DFT results

Formula & Space group & System & measured & Method & Remark & Work function [eV] \\
\hline
(110)-oriented AgRh2Si surface & P4/mmm & 6.1 Å slab & - & r2SCAN meta-GGA & - & 4.9 \\
(110)-oriented Ru2VMg surface & P4/mmm & 8.4 Å slab & - & TM & - & 4.6 \\
(110)-oriented dimolybdenum carbide surface & Pnnm & 10.4 Å slab & Mo2C (phase not stated): work function 4.74 eV & HSE06 hybrid DFT & - & 3.8 \\
(100)-oriented BiSb3Te6 surface & Imm2 & 6.5 Å slab & - & r²SCAN+SOC & - & 4.6 \\
IrMn2 & - & (010)-cut slab, thickness of about 7 Å, with substitution of the outermost Ir by Pt & - & HSE06 hybrid DFT & doubtful & 4.0 \\
(010)-oriented Ga3V4Ta surface & Immm & 10.3 Å slab & - & r2SCAN meta-GGA & - & 5.0 \\
Ta3IrRh2 & P4/mmm & (101) surface, 8.3 Å film & - & DFT (PBEsol) & - & 4.4 \\
Mg2MnNi3 & P63/mmc & (10-10) surface, 4.2 Å film & - & r2SCAN meta-GGA & - & 3.8 \\